{"compound": "trigonal ordered Hg₀.₃₇₅Zn₀.₆₂₅S₀.₃₇₅Se₀.₆₂₅", "space_group": "#156", "method": "r²SCANh", "calculated largest gap near EF [eV]": 0.943, "calculated gap between the highest occupied and lowest unoccupied levels [eV]": 0.943}
{"compound": "WMo2S3Se3", "space_group": "P3m1", "method": "PBE0-1/3", "calculated largest gap near EF [eV]": 2.055, "calculated gap between the highest occupied and lowest unoccupied levels [eV]": 2.055}
{"compound": "M-type LuTaO4", "space_group": "C2/c", "system": "Nb substituting for Lu, 1 in 4", "method": "HSE06", "calculated largest gap near EF [eV]": 3.061, "calculated gap between the highest occupied and lowest unoccupied levels [eV]": 1.794, "total magnetization of the cell [μ_B]": 2, "highest spin magnetic moment among all atomic sites [μ_B]": 1.516}
{"compound": "rhombohedral ordered Sc₀.₄In₀.₆N", "space_group": "#160", "method": "PBEsol", "calculated largest gap near EF [eV]": 0.826, "calculated gap between the highest occupied and lowest unoccupied levels [eV]": 0.826}